Interstitial hydrogen (Hᵢ) in MgRuO₄ (P2/c, no. 13) was studied in r2SCAN, where its binding energy for single-H insertion equals 1.57 eV, its volume occupied by a single inserted H atom equals 1.8 Å^3 and its net spin moment change of the simulation cell after inserting one hydrogen atom equals 1 μB. Interstitial hydrogen (Hᵢ) in Sc₄HfN₅ (Immm, no. 71) was studied in r2SCAN, where its binding energy for single-H insertion equals -1.62 eV, its volume occupied by a single inserted H atom equals 3.3 Å^3 and its net spin moment change of the simulation cell after inserting one hydrogen atom equals 0.00 μB. Within r²SCAN+rVV10, interstitial hydrogen (Hᵢ) in Cu₃AsTe₄ (I4̄2m, no. 121) is found to have a binding energy for single-H insertion of -0.74 eV, a volume occupied by a single inserted H atom of 3.7 Å^3 and a net spin moment change of the simulation cell after inserting one hydrogen atom of 0.00 μB. Interstitial H in Co8Ga (I4/mmm) was studied in r2SCAN, where its binding energy for single-H insertion equals -0.33 eV, its volume occupied by a single inserted H atom equals 2.2 Å^3, its net spin moment change of the simulation cell after inserting one hydrogen atom equals -0.23 μB and its net moment loss −ΔM on addition of one H atom equals 0.23 μB. Within r2SCAN, interstitial hydrogen (Hᵢ) in ordered Hf₀.₂₅Ti₀.₇₅N (Pm3̄m, no. 221) is found to have a binding energy for single-H insertion of -1.89 eV, a volume occupied by a single inserted H atom of 4.9 Å^3 and a net spin moment change of the simulation cell after inserting one hydrogen atom of 0.00 μB. Interstitial hydrogen (Hᵢ) in iron trigallide (P4₂/mnm, no. 136) was studied in r2SCAN, where its binding energy for single-H insertion equals -0.44 eV, its volume occupied by a single inserted H atom equals 5.1 Å^3 and its net spin moment change of the simulation cell after inserting one hydrogen atom equals 1 μB. Within r2SCAN, interstitial H in Pd6B (C2/c) is found to have a binding energy for single-H insertion of 0.19 eV, a volume occupied by a single inserted H atom of 4.0 Å^3 and a net spin moment change of the simulation cell after inserting one hydrogen atom of 0.00 μB. Interstitial H in MgHf3N4 (Pm-3m) was studied in r2SCAN, where its binding energy for single-H insertion equals -1.70 eV, its volume occupied by a single inserted H atom equals 3.4 Å^3 and its net spin moment change of the simulation cell after inserting one hydrogen atom equals 0.00 μB.